Simulation summary

Compound & Symmetry & System & Theory & Remark & Result \\
\hline
MnPd14Cu & P4/mmm & - & r2SCAN+rVV10 & - & near-Fermi-level density of states (DOS, window half-width ≈ 0.4 eV) 1.147 states/eV per atom; spin polarisation of the electronic states near the Fermi level -13.92 %; largest local spin magnetic moment μ$_{spin}$ 4.236 μ_B \\
copper gallium tin oxide (CuGaSn$_3$O$_8$) & Cm, monoclinic & neutral tin monovacancy (site 1 of 2), 26-atom cell, from the pure elements & DFT-PBEsol & doubtful: a reported test of magnetic order or of stability may not show what is said of it & formation energy E$_f$ 5.4 eV \\
nickel vanadium selenide (NiV$_2$Se$_6$) & C2/m, monoclinic & arsenic-on-selenium substitution (site 2 of 3), 1 in 18 & HSE06+D3(BJ) & - & energy of substitution 1.2 eV \\
hexagonal delafossite YCuO$_2$ & - & manganese-on-copper substitution, 1 in 8 & DFT-HSE06 & - & length of lattice vector a 3.530 Å; c 11.42 Å; average of the 2 shortest interatomic distances from the doping site 1.854 Å; relative change in volume per atom 0.472 % \\
indium gallium phosphide (In$_3$Ga$_2$P$_5$) & C2, monoclinic & - & DFT-r2SCAN & - & enthalpy of formation -0.4 eV/atom \\
AuCu2GaS4 & I-42m & - & r2SCAN-L & - & near-Fermi-level density of states (DOS, window half-width ≈ 0.4 eV) 0.604 states/eV per atom \\
Ga$_4$SnSb$_2$Te & I-42m, tetragonal & selenium-on-tellurium substitution, 1 in 4 & HSEsol & - & calculated widest DOS gap near the Fermi level E$_F$ 0.723 eV; calculated HOMO-LUMO gap 0.723 eV \\
KSnFBr2 & P21/m & - & rVV10 & - & volume per atom 28 Å^3/atom \\